Sr₂Au₃As (Fmmm), wavelength: 1550, thickness: 10 | PBEsol | minimum plasma energy over polarizations: 1.33 eV | second-highest principal plasma energy divided by the highest: 0.93 | power reflection coefficient at 1550 nm: 50 % | negative of the ratio of the real to the imaginary part of the permittivity at 1550 nm: 0.00 | CIELAB L*: 76 | a*: -3